* TiSiC2 in P3m1, trigonal, neutral Ti self-interstitial (Ti_i), supercell of 36 atoms: DFT (PBE) (remark: doubtful) net spin moment of the cell 0.149 μB, largest spin moment on one atom 0.119 μB